{"compound": "La7Sc8ThO24", "space_group": "P1, triclinic", "method": "r2SCAN", "ΔH_f [eV per atom]": -3.75}